Computed values

C₂TaZr, (010) thin film, thickness ≈ 9 Å, Mo substituted for the outermost Ta by DFT (PBEsol) => average distance from each atom to its closest neighbor 2.163 Å, vertical distance between the top and bottom atoms 6.864 Å, distance from a substituted site to the nearest host atom in the film 1.994 Å
AsBiPd [P2₁3] by rVV10 => electronic DOS in a window of about ±0.4 eV centered on the Fermi energy 0.429 states/eV per atom
AlB2-type ScB2 [P6/mmm], Pb substituting for Sc, 4.17% Pb by r2SCAN meta-GGA => electronic DOS in a window of about ±0.4 eV centered on the Fermi energy 0.270 states/eV per atom
B₃IrNb [Cmcm], (001) face, t_film = 9.5 Å by DFT (PBEsol) => work function 5.19 eV